Computed values

Crystal & Case & Method & Remark & Result \\
\hline
single Ne atom on a freestanding 1H-MoSe$_2$ monolayer with one Se vacancy in the top surface & at its local minimum inside the opening & r2SCAN+rVV10 & new bonds form within the sheet & pore widening as mean in-plane displacement of the nearest Mo atoms away from the guest 0.20 Å; max. atomic displacement (sheet) 1.60 Å; total spin magnetic moment 0.00 μ_B \\
one Ne atom on free-standing monolayer 1H-WSe2 with one Se vacancy in the upper face & in its well within the opening & r2SCAN+rVV10 & new bonds form within the sheet & pore widening as mean in-plane displacement of the nearest Se atoms away from the guest 0.15 Å; max. atomic displacement (sheet) 1.71 Å; total spin magnetic moment 0.00 μ_B \\